Mo(110) surface, no adsorbates or surface termination groups, reaction WF5* → WF4* + F* (further dissociation; following WF6 → WF5* + F*; the grafted W is bonded to four Mo of the surface), 1.12 nm² cell by r2SCAN+rVV10 => W-F distance at the transition state (a bond that the reaction breaks) 2.47 Å, lower bound on the transition state's imaginary frequency 107 cm-1